Simulation summary

## ordered Sn$_{0.125}$Si$_{0.875}$ in No. 146, neutral vacancy on the Si sublattice (next to 3 Si), 32 atoms/cell
DFT-PBEsol results
theoretical gap between filled and empty levels: 0.000 eV

## alpha-GeTe in R3m, under -1.5% of biaxial strain in the (0001) plane
DFT-PBE results
remark: doubtful: it relaxed to a cell whose proportions differ from the given one's by over 8%
theoretical gap between filled and empty levels: 0.105 eV

## cubic BaSnO3 in Pm-3m
WC results
theoretical gap between filled and empty levels: 0.061 eV

## In$_{5}$NP$_{2}$As$_{2}$ in No. 8, neutral In antisite on the As site (site 2 of 2), 30 atoms/cell
DFT-PBE results
theoretical gap between filled and empty levels: 0.000 eV

## ordered Sn$_{0.125}$Si$_{0.375}$Ge$_{0.5}$ in No. 215, B at the Si position, sublattice concentration 1/12
DFT-PBE results
theoretical gap between filled and empty levels: 0.000 eV

## As, sheet
DFT (LDA) results
remark: doubtful: the cell's symmetry or starting geometry may have kept it from a lower structure
theoretical gap between filled and empty levels: 0.174 eV

## B$_{2}$NAs in No. 115, neutral As antisite on the N site, 32 atoms/cell
DFT-PBEsol results
theoretical gap between filled and empty levels: 0.100 eV

## marcasite-type ruthenium diantimonide, Ag at the Ru position, sublattice concentration 1/8
DFT-PBEsol results
theoretical gap between filled and empty levels: 0.000 eV